Task: estimate the revTPSS result for NiAgRuCu2Al5 (Cm).
Answer: electronic DOS in a window of about ±0.4 eV centered on the Fermi energy 0.354 states/eV per atom

Q: What does DFT (r2SCAN) give for an Ir(Co) center (8-fold site) in MnCo3Ga4 (#123) (1-in-12 replacement) (remark: doubtful: the cells may be in different spin or electronic states, so their differences needn't come from the stated change)?
A: The cell length a is 2.869 Å, the lattice parameter c is 12.05 Å and the relative change in mean atomic volume is 1.680 %.

Task: estimate the PBEsol+DMFT result for Cl substituting for S (next to 3 Nb) in NbPtS4 (P-3m1) (1 in 16).
Answer: largest long-lived d-shell local moment in the paramagnetic state 0.321 μB and largest equal-time local magnetic moment of any d shell 1.684 μB

Q: What does DFT (r2SCAN) give for Sc substituting for Ti in TiAu2 (I4/mmm) (1 in 9)?
A: The cell length a is 3.446 Å, the lattice parameter c is 8.596 Å, the average bond length at the dopant site (10 nearest neighbors) is 2.842 Å and the relative change in mean atomic volume is 0.848 %.

Q: What does HISS give for the (10-10) face of β-SrCN2 (5.7 Å slab)?
A: The VBM depth below vacuum is 4.82 eV.

Task: estimate the PET-OMat-S (machine-learned potential) result for Mg2MnNi3 (P63/mmc).
Answer: lowest q = 0 optical phonon frequency ν_opt (minus sign if imaginary) 109.0 1/cm

Q: What does HISS give for HfZr3C2N2 (#12)?
A: The theoretical bandgap is 0.00 eV.

Q: What does r2SCAN+SOC give for TiTaB3 (Cmcm)?
A: The electronic DOS in a window of about ±0.2 eV centered on the Fermi energy is 0.152 states/eV per atom.

Q: What does DFT (PBEsol) give for the (001) face of TiV5W6 (#71) (13.0 Å slab)?
A: The surface energy per unit area is 3.16 J/m2.

Task: estimate the DFT (r2SCAN) result for Zn2Hg2SSeTe2 (Pmm2).
Answer: Zn4SSeTe2–Hg4SSeTe2 mixing energy (P-4m2 endmembers as reference) 15.06 meV atom⁻¹

Task: estimate the DFT (r2SCAN) result for the (100) face of Ti2NbCN2 (#107) (7.6 Å slab).
Answer: WF 3.17 eV

Task: estimate the DFT (r2SCAN) result for a Ba(i)^0 center in BaOsCoO6 (#149) (pure-element reservoirs, 27-atom supercell) (remark: doubtful).
Answer: ΔE_f -2.31 eV

Task: estimate the DFT (LDA) result for the (001) surface of SnF3 (Fm-3m) (13.0 Å film).
Answer: CBM depth below vacuum 5.32 eV

Q: What does hybrid DFT (HSE06) give for a neutral As vacancy (site 1 of 2) in La6GeAs3S2 (P-1) (36-atom cell)?
A: The electronic DOS in a window of about ±0.4 eV centered on the Fermi energy is 0.290 states/eV per atom.

Q: What does DFT (PBEsol) give for a 2D form of Hf2SnSe6?
A: The VBM depth below vacuum is 5.72 eV.

Task: estimate the DFT (r2SCAN) result for a Va(Se)^0 center (site 2 of 4) in Mo3VSe8 (#25) (24 atoms/cell).
Answer: spin polarisation near the Fermi level -10.68 %, net μ_spin per cell 1.714 μB and maximum spin magnetic moment on a single atom 1.257 μB

Q: What does hybrid DFT (HSE06) give for the (110) face of BaCaZn (#12) (8.5 Å slab)?
A: The WF is 2.28 eV.

Q: What does r2SCAN+D3(BJ) give for a Va(In)^0 center (site 1 of 4) in ScIn4GaN6 (#8) (pure-element reservoirs, 36-atom supercell) (remark: doubtful: it includes the strain energy of another functional's geometry)?
A: The ΔE_f is 6.56 eV.

Q: What does optPBE-vdW give for NaGdSe2 (R-3m)?
A: The net magnetization is 1.75 μB/atom.

Q: What does HSE12 give for a Ge(Pd)^0 center in CaCoPdGe2 (#119) (25 atoms/cell)?
A: The electronic DOS in a window of about ±0.4 eV centered on the Fermi energy is 0.280 states/eV per atom, the spin polarisation near the Fermi level is 4.01 %, the net μ_spin per cell is 9.14 μB and the maximum spin magnetic moment on a single atom is 1.920 μB.

Task: estimate the DFT (PBEsol) result for a bismuth atom occupying an aluminum lattice site in A15 V3Al (1 out of 8).
Answer: cell length a 4.783 Å, average bond length at the dopant site (12 nearest neighbors) 2.791 Å and relative change in mean atomic volume 1.933 %

Q: What does vdW-DF3-opt1 give for a P(Se) center (3-fold site) in Pt4CuSe8 (#166) (1-in-16 replacement) (remark: doubtful: it includes the strain energy of another functional's geometry)?
A: The ΔE_sub is 0.60 eV.

Q: What does hybrid DFT (HSE06) give for the (100) face of CaNi3Sb2 (#12) (7.1 Å slab)?
A: The theoretical bandgap is 0.00 eV.

Task: estimate the hybrid DFT (HSE06) result for the (100) face of Ru3CoAl4 (#139) (8.3 Å slab).
Answer: electronic DOS in a window of about ±0.2 eV centered on the Fermi energy 0.377 states/eV per atom

Q: What does HSE12 give for Cd2SeTe (Pm)?
A: The theoretical maximum bandgap in the neighbourhood of the Fermi energy is 1.372 eV and the theoretical HOMO-LUMO gap is 1.372 eV.

Task: estimate the HSE06+D3 result for HgNO3I (#62).
Answer: theoretical minimum vertical band gap 3.590 eV

Q: What does optB86b-vdW give for Ta substituting for Zr in ZrI2Cl (Ama2) (1 in 8) (remark: doubtful: it includes the strain energy of another functional's geometry)?
A: The ΔE_sub is 2.75 eV.

Task: estimate the r2SCAN+SOC result for the (110) face of Li2PtAl (#216) (8.5 Å slab).
Answer: WF 3.93 eV

Task: estimate the DFT (r2SCAN) result for a N(i)^0 center in TaNi7 (#187) (24 atoms/cell).
Answer: displacement d_max of the most displaced host atom 0.155 Å

Task: estimate the hybrid DFT (HSE06) result for the (0001) face of Rh7Ni2 (#162) (12.8 Å slab).
Answer: theoretical bandgap 0.00 eV

Task: estimate the DFT (r2SCAN) result for Ga3AlP2Sb2 (#160).
Answer: electronic DOS in a window of about ±0.4 eV centered on the Fermi energy 0.039 states/eV per atom

Task: estimate the DFT (r2SCAN) result for the (110) surface of MgLa2 (P4/mmm) (10.6 Å film).
Answer: electronic DOS in a window of about ±0.2 eV centered on the Fermi energy 1.297 states/eV per atom